gallium sesquioxide (Ga$_{2}$O$_{3}$) in C2/m, prototype: β-Ga2O3, cell: b < c < a, beta = 104°, uniaxial strain ⊥ (100), lateral cell vectors fixed
functional: r²SCAN
length of the most stretched Ga–O bond at 0% tensile strain: 2.016 Å
length of the most stretched Ga–O bond at 1.2% tensile strain: 2.033 Å
length of the most stretched Ga–O bond at 3% tensile strain: 2.063 Å
length of the most stretched Ga–O bond at 6% tensile strain: 2.134 Å
length of the most stretched Ga–O bond at 7.5% tensile strain: 2.198 Å